Q: What does DFT-r2SCAN give for Mn3 O12 Pr1 Te2 (#1) (remark: 4f moments left out; the magnetic order is undecided)?
A: The largest atomic moment is 4.20 μB, the magnetisation is 0.00 T and the lead of parallel spins over the best other order is -5.5 meV per magnetic atom.

Q: What does r2SCAN+U give for Ag3CoCl8 (P-3)?
A: The largest atomic moment is 2.70 μB, the magnetisation is 0.00 T and the lead of parallel spins over the best other order is -6 meV per magnetic atom.